First-principles data

[PET-MAD-S 1.6 (machine-learned potential)] ZnSc₂Zr (P4/mmm) (remark: without LO-TO splitting): maximum zone-center phonon frequency (no LO-TO splitting) = 193 cm-1
[r²SCAN] CoPdCu₂N (P4/mmm), (001) biaxial strain, ε = -3% (remark: without LO-TO splitting): maximum zone-center phonon frequency (no LO-TO splitting) = 660 cm-1
[HSE] CdPd₂Cu (Fm3̄m) (remark: without LO-TO splitting): maximum zone-center phonon frequency (no LO-TO splitting) = 187 cm-1
[PET-OMat-S (machine-learned potential)] SrAg2PbS4 (I-42m) (remark: without LO-TO splitting): maximum zone-center phonon frequency (no LO-TO splitting) = 286 cm-1
[HSE] Ta₂NiSi₂ (Immm) (remark: without LO-TO splitting): maximum zone-center phonon frequency (no LO-TO splitting) = 505 cm-1
[HSE] Ni₂AuCu₃ (P4/mmm) (remark: without LO-TO splitting): maximum zone-center phonon frequency (no LO-TO splitting) = 250 cm-1
[SevenNet-l3i5 (machine-learned potential)] Ga3Al2N2As3 (R3m) (remark: without LO-TO splitting): maximum zone-center phonon frequency (no LO-TO splitting) = 586 cm-1
[GGA-PBEsol] Ga3NSb2 (I-4m2) (remark: without LO-TO splitting): maximum zone-center phonon frequency (no LO-TO splitting) = 362 cm-1